Calculated properties

[r2SCAN] CaIn8Mg2 (C2/m): elastic constant (C44) = 13.4 GPa, elastic constant (C55) = 12.8 GPa, elastic constant (C66) = 18.7 GPa, elastic constant (C15) = 0.0 GPa, elastic constant (C25) = 2.9 GPa, elastic constant (C35) = -2.8 GPa